DFT-r2SCAN gives Ga$_3$Ce in P6$_3$/mmc a density of 7.11 g/cm³, an energy above competing phases of 6 meV/atom, a cohesive energy of 3.72 eV/atom and a states at Fermi level of 0.85 per eV per atom.
DFT-r2SCAN predicts that Ti$_3$GeN in Pm-3m has a magnetic moment of 0.57 μB per atom.